First-principles data

| formula | system | functional | remark | change in transition-state energy from the clean surface, with both energies relative to the gas [eV] |
|---|---|---|---|---|
| the reaction SiH4* → SiH3* + H* on Mo(110) precovered with 4.5 N(CH3)2 per nm² | 1.12 nm² cell | RPBE//rev-vdW-DF2 | the layer rearranges into a higher form than its reference, and a lower one may exist; the clean surface's value is doubtful | 1.86 |
| reaction Ru(dmbd)(CO)3* + O* → Ru(CH3C(CH)C(CH2)CH3)(CO)3* + OH* on Ru(0001) precovered with 5.0 O per nm² | 1.59 nm² cell, dmbd: 2,3-dimethylbutadiene | r²SCAN+rVV10//rev-vdW-DF2 | the same calculation in rev-vdW-DF2 missed its lab check on clean surfaces' barriers; the clean surface's cell may differ in width | 0.95 |